Simulation summary

SiO2/Si0.5Ge0.5(001) strained to Si, model's 26 Si atoms bonded to four O in the amorphous SiO2 in a stack by PBEsol on HSE06 geometries (remark: atoms' shifts narrowly missed their lab check; one small model of the interface; the alloy is an ordered stand-in; the frozen core made Si's shifts 12% too large in test molecules; includes this model's interface dipole) -> mean initial-state Si 2p core-level shift (CLS), referenced to the average BE inside the Si0.5Ge0.5 1.50 eV, lowest initial-state shift ΔE_B of the Si 2p level relative to its mean in the interior of the Si0.5Ge0.5 1.02 eV, highest initial-state Si 2p core-level shift with respect to the mean in the Si0.5Ge0.5 interior 1.85 eV
SiO2 on Si(001) (model 4), model's 4 Si atoms bonded to three Si and one O in the Si in a stack by PBEsol on HSE06 geometries (remark: atoms' shifts narrowly missed their lab check; one small model of the interface; the frozen core made Si's shifts 12% too large in test molecules) -> mean initial-state Si 2p BE shift vs. the mean line inside the Si 0.51 eV, initial-state Si 2p XPS shift (minimum, referenced to the average peak position inside the Si) 0.17 eV, initial-state Si 2p binding energy shift (maximum value, zero at the mean line inside the Si) 0.85 eV